Computed values

When the Al1 Ga1 P1 Sb1(11-20) surface [R3m] (film 6.2 angstroms in thickness) is calculated with PET-MAD-S 1.6+D3(BJ) (machine-learned potential), the surface energy is 0.8 J m⁻².

We ran PBE on the L10 iron platinum(110) surface (film 11.4 angstroms in thickness) (remark: doubtful: it includes the strain energy of another functional's geometry) and found that its surface energy is 2.1 J m⁻².

When the (110) surface of rock-salt MnO [Fm-3m] (9.4 Å film) is calculated with MACE-MPA-0 (machine-learned potential) (remark: not the ground state), the surface energy is 1.3 J m⁻².

When the (110) surface of CsCl-type RuSi [Pm-3m] (6.2 Å film) is calculated with PBE, the surface energy is 1.7 J m⁻².

We ran r2SCAN on the Co1 Pt1 Si2(010) surface [Pmc2_1] (film 5.9 angstroms in thickness) and found that its surface energy is 2.2 J m⁻².

We ran PBE on the Ge2 Ni1 Pd1(100) surface [Pmn2_1] (film 5.2 angstroms in thickness) (remark: doubtful: it includes the strain energy of another functional's geometry) and found that its surface energy is 1.2 J m⁻².

When the (100) face of AgInSe2 (silver indium diselenide) [P4/nmm] (film 5.9 angstroms in thickness) is calculated with r2SCAN (remark: doubtful: it includes the strain energy of another functional's geometry), the surface energy is 0.6 J m⁻².

We ran SevenNet-l3i5 (machine-learned potential) on the (110) surface of L10 NiZn [P4/mmm] (7.7 Å film) and found that its surface energy is 1.4 J m⁻².

When the (110) surface of ZnCl2 [I-42d] (5.8 Å film) is calculated with PBEsol, the surface energy is 0.2 J m⁻².

We ran PBEsol on the (10-11) surface of rhombohedral Sb [R-3m] (7.2 Å film) (remark: doubtful: it includes the strain energy of another functional's geometry) and found that its surface energy is 0.4 J m⁻².

When the (010) surface of Pt2GeSi [Pmc21] (6.0 Å film) is calculated with LDA, the surface energy is 2.0 J m⁻².

We ran r2SCAN on the orthorhombic iron diselenide(100) surface (film 16.5 angstroms in thickness) and found that its surface energy is 1.7 J m⁻².